ZrCu5Al7 (space group Imm2)
functional: r²SCAN
spectral position of the reflectivity minimum: 740 nm
R at the reflectance dip: 56 %

Ta6WFe5 intermetallic (space group Cmmm)
functional: r²SCAN
Fermi-level DOS projected onto Ta 5d orbitals (per eV per Ta atom): 0.53
Fermi-level DOS projected onto W 5d orbitals (per eV per W atom): 0.43
Fermi-level DOS projected onto Fe 3d orbitals (per eV per Fe atom): 0.65

Y2Ir2Zn intermetallic (space group C2/c)
functional: r²SCAN
lightness in the CIE L*a*b* color space: 75
CIE a*: 1
b* coordinate in CIELAB colour space: 1
CIE 1976 a,b chroma: 1

CsRbSnCl4 (cesium rubidium tin chloride) (space group I4mm)
functional: HSE
calculated E_g^dir: 2.07 eV
calculated band gap in the presence of spin-orbit coupling: 1.89 eV
calculated lowest direct energy gap with spin–orbit effects: 1.89 eV

Ca3IrAg2 intermetallic (space group Cmmm)
functional: r²SCAN
Im ε_inter at ħω = 0.5 eV: 65
Im ε_inter at ħω = 0.75 eV: 52
Im ε_inter at ħω = 1 eV: 41
Im ε_inter at ħω = 1.25 eV: 26
Im ε_inter at ħω = 1.5 eV: 20
Im ε_inter at ħω = 2 eV: 11

Y3Zn4Ga2 intermetallic (space group C2/m)
functional: r²SCAN
ΔE_f: -0.58 eV/atom

C10H10AgClN4O4S (space group P2_12_12)
functional: r2SCAN+rVV10
number of electrons in occupied 3p states per Cl atom: 1.4
centre of gravity of the occupied Cl 3p states with respect to the top of the valence band: -8.02 eV

CaRuIrAs2 (calcium ruthenium iridium arsenide) (space group I-4m2)
functional: r²SCAN
ΔE_f: -0.70 eV/atom